At the DFT-PBEsol level, F substituting for O (4-fold site) in RbFeS2O8 (P-3) (1 in 24) (remark: not the ground state) shows a total spin magnetic moment of the cell of 14 Bohr magnetons and a largest local spin magnetic moment μ_spin of 3.785 Bohr magnetons.

According to DFT-HSE06, Pb incorporated on the Ag sublattice (PbAg) in HfCo4Ag (F-43m) (1-in-4 replacement) has a density of states within about 0.4 eV of the Fermi energy of 0.391 states/eV per atom, a spin polarization near the Fermi level of -20.23 %, a total spin magnetic moment of the cell of 28.77 Bohr magnetons and a largest local spin magnetic moment μ_spin of 2.083 Bohr magnetons.